DFT results

Compound, Space group, Functional, Remark, E_form [eV/atom]
monoclinic Y5Ge, C2/m, HSE06, -, -0.2
monoclinic ordered Na0.5Li1.5ZrSe3, C2, LDA, doubtful: it includes the strain energy of another functional's geometry, -1.3
monoclinic In4Al2NSb5, Pm, r²SCAN, -, -0.1
Mg3Pt2ZnSi2, P3m1, LDA, -, -0.6
tetragonal ordered La2YSn0.5Si0.5C, I4/mmm, r²SCAN, -, -0.5
hexagonal AgLaO2, P63/mmc, MACE-MPA-0 (machine-learned potential), -, -2.2
hexagonal ZrNbC, P-62m, WC, doubtful: it includes the strain energy of another functional's geometry, -0.1
CrB3, R-3m, RPA@r²SCAN, -, -0.2
orthorhombic ordered YZn2Al0.5Ga1.5, C222, r²SCAN, -, -0.5
In2Sn, P63/mmc, TM, -, 0.0
rhombohedral AuIn2Pd2Sb, R-3m, r²SCAN, -, -0.4
triclinic ordered ZnGe0.5Si0.5Sb1.5As0.5, P1, r²SCAN, -, -0.1
orthorhombic Ta2V3, Fmmm, r²SCAN+SOC, -, 0.0
HgCd2Sn2Te5, Imm2, r²SCAN+SOC, doubtful: it includes the strain energy of another functional's geometry, -0.3
monoclinic ordered Mg0.25Zn0.75S, C2/m, TM, doubtful: it includes the strain energy of another functional's geometry, -0.8
tetragonal NiAu2Zn, P4mm, r²SCAN-L, doubtful: it includes the strain energy of another functional's geometry, -0.1
tetragonal KMgSb, P4/nmm, PET-OMAD-S (machine-learned potential), -, -0.6
cubic CaZn2In, Fm-3m, r²SCAN, -, -0.3
trigonal PbCdSnS3, P3m1, RPA@r²SCAN, -, -0.6
ScZrGa4, F-43m, PBEsol, -, -0.6
trigonal MoSiC2, P3m1, LDA, -, 0.2
tetragonal TiAgZnGa, P4mm, r²SCAN, -, -0.2
rhombohedral Li4AgI5, R3m, LDA, -, -1.3
tetragonal HfTiTaN3, I4mm, WC, doubtful: it includes the strain energy of another functional's geometry, -1.6